formula	symmetry	method	electronic DOS at the Fermi energy [per eV per atom]
Rh2FeSi	P4/mmm	r2SCAN	0.43
Y$_4$As$_2$PTe	P2/m	r²SCAN+rVV10	0.21
TiMoZn$_2$	P4/mmm	r2SCAN	0.51
Y2NiPdC	P4/mmm	r2SCAN	0.45
LaPd$_2$AlSn	P4/nmm	r2SCAN	0.59
Sc3Hf4	P63/m	r2SCAN	1.06
MgZrMn$_4$	F-43m	r2SCAN	0.69
CoIr$_2$Al$_3$	P4/mmm	r2SCAN	0.16
La5Ag2N2	Ima2	r²SCAN+rVV10	0.73
ZnAlSn$_2$As$_4$	I-42m	r²SCAN+rVV10	0.30
Y3Se2S2	C2/m	r²SCAN+rVV10	0.25
LaFe$_2$Al$_2$B	P4/mmm	r2SCAN	0.37
TiNi$_2$Ga$_5$	I4/mmm	r2SCAN	0.28
La2AgIn	Pmm2	r2SCAN	1.00
Nb$_3$RhC	Cmcm	r2SCAN	0.74
LaRu	P6$_3$/mmc	r2SCAN	0.46
TaVPd	P4/nmm	r2SCAN	0.87
YNi3As2	P-3m1	r2SCAN	0.54
TiNb$_5$C$_6$	C2/m	r2SCAN	0.35
Pd$_3$SbAs	C2/m	r2SCAN	0.33
Sc$_4$SeS$_4$	C2/m	r2SCAN	0.44
La$_3$Sn$_7$	Cmmm	r2SCAN	0.45
Ba$_2$AuSn$_2$	C2/m	r2SCAN	0.65
Y$_3$Ir$_4$Ge$_{13}$	Pm-3n	r2SCAN	0.34